Computed values

Compound	Symmetry	Method	Calculated smallest direct gap [eV]
SnHfSrPbO6	Pmmm	GGA-PBE	3.318